At the r2SCAN meta-GGA level, hafnium germanide (HfGe) (space group Pnma) shows a formation energy per atom of -0.69 eV/atom. According to r2SCAN+U, popovite (Cu5O2(AsO4)2) has a formation energy per atom of -1.08 eV/atom. According to r2SCAN+U, Al2Si2O7 (space group C2/c) has a formation energy per atom of -3.24 eV/atom. When Al2Si2O7 (metakaolinite) is measured, the formation enthalpy is -792.7 kcal/mol (298 K). According to r2SCAN+U, bismuth tungsten oxide (Bi3WO7) (space group C2) has a formation energy per atom of -1.63 eV/atom. At the r2SCAN meta-GGA level, radium bismuth oxide (Ra8Bi10O27) (space group R-3) shows a formation energy per atom of -1.80 eV/atom. According to r2SCAN meta-GGA, tantalum vanadium carbide (TaV2C) (space group C2/m) has a formation energy per atom of -0.41 eV/atom. According to r2SCAN+rVV10, CdSbAs (space group C2) has a formation energy per atom of -0.07 eV/atom. At the r2SCAN meta-GGA level, double perovskite LiLa2IrO6 shows a formation energy per atom of -2.58 eV/atom. At the r2SCAN+rVV10 level, Sc3AsTe2 (space group C2/m) shows a formation energy per atom of -1.46 eV/atom. At the r2SCAN meta-GGA level, scandium hafnium nitride (ScHf5N6) (space group C2/m) shows a formation energy per atom of -1.97 eV/atom. According to r2SCAN+rVV10, praseodymium bismuth selenide (PrBi3Se6) (space group P21/m) has a formation energy per atom of -0.88 eV/atom. According to r2SCAN meta-GGA, intermetallic Li2CdAl (space group Pmma) has a formation energy per atom of -0.24 eV/atom. At the HSE06 hybrid DFT level, NaSnSbTe3 (space group P3m1) shows a formation energy per atom of -0.42 eV/atom. At the optB86b-vdW level, In5SnSb3Te (space group P1) shows a formation energy per atom of -0.07 eV/atom. According to r2SCAN meta-GGA, sulvanite-type copper niobium sulfide has a formation energy per atom of -0.71 eV/atom. According to r2SCAN meta-GGA, silver magnesium fluoride (Ag2Mg2F7) (space group Fd-3m) has a formation energy per atom of -2.65 eV/atom. At the r2SCAN meta-GGA level, intermetallic Co5Ir (space group P-62m) shows a formation energy per atom of 0.02 eV/atom. According to r2SCAN meta-GGA, intermetallic TaNb12In3 (space group Fm-3) has a formation energy per atom of -0.08 eV/atom. At the r2SCAN meta-GGA level, Ta3GeC (space group Cmcm) shows a formation energy per atom of -0.57 eV/atom. According to r2SCAN meta-GGA, Hf4CoN2 (space group Cmcm) has a formation energy per atom of -1.27 eV/atom. According to r2SCAN meta-GGA, Lu3Th (space group P63/mmc) has a formation energy per atom of 0.05 eV/atom. At the r2SCAN meta-GGA level, barium tantalum oxide (Ba3Ta2O8) (space group I41/a) shows a formation energy per atom of -3.16 eV/atom. At the HSE06 hybrid DFT level, strontium bismuth oxide (Sr5Bi2O2) (space group C2/m) shows a formation energy per atom of -1.73 eV/atom. At the r2SCAN+U level, spinel Cu2GeO4 (space group I41/amd) shows a formation energy per atom of -1.27 eV/atom.